HSEsol predicts that a free-standing 2D crystal of GeAs2 (germanium diarsenide) (#55) (1-layer-thick film) has an ionization energy of 5.56 eV.